First-principles data

Compound; Space group; Theory; Calculated VBM–CBM gap [eV]
KCO3; C2; r²SCAN; 5.05
MnNaSb; P4/nmm; HSE; 1.28